Calculated properties

Within HSE, the fluorine–arsenic complex (FO–AsSi) in low quartz (SiO2) (charge +1, spin 1/2, about C1 symmetry, nucleus: F with 1 Si at 1.58 Å, part of the defect, 2.97 Å from the atom with the most spin) (remark: this charge is never the stable one; in a test radical the isotropic part was over 25% off the all-electron value) is found to have a principal ¹⁹F hyperfine value (smallest in size) of 7.05 MHz, a principal ¹⁹F hyperfine value (middle in size) of 7.08 MHz, a principal ¹⁹F hyperfine value (largest in size) of 14.3 MHz and a core-polarization part of the isotropic ¹⁹F hyperfine coupling of -0.52 MHz.

Within HSE, Zn on Si's site next to interstitial F in diamond cubic Si (space group Fd-3m) (charge 0, spin 1/2, about Cs symmetry, nucleus: F with 1 Si at 1.65 Å and 1 Zn at 2.07 Å, part of the defect, 2.89 Å from the atom with the most spin) (remark: in a test radical the isotropic part was over 25% off the all-electron value) is found to have a principal ¹⁹F hyperfine value (smallest in size) of 45.7 MHz, a principal ¹⁹F hyperfine value (middle in size) of 48.0 MHz, a principal ¹⁹F hyperfine value (largest in size) of 88.0 MHz and a core-polarization part of the isotropic ¹⁹F hyperfine coupling of -8.20 MHz.

Within HSE, fluorine replacing oxygen (FO) in monoclinic ZrO2 (charge 0, spin 1/2, on the O site with 3 Zr at a mean 2.09 Å, about C1 symmetry, nucleus: F with 3 Zr at 2.19 to 2.28 Å and 1 O at 2.49 Å, part of the defect, 2.22 Å from the atom with the most spin) (remark: in a test radical the isotropic part was over 25% off the all-electron value) is found to have a principal ¹⁹F hyperfine value (smallest in size) of 0.18 MHz, a principal ¹⁹F hyperfine value (middle in size) of -0.88 MHz, a principal ¹⁹F hyperfine value (largest in size) of 19.3 MHz and a core-polarization part of the isotropic ¹⁹F hyperfine coupling of -2.51 MHz.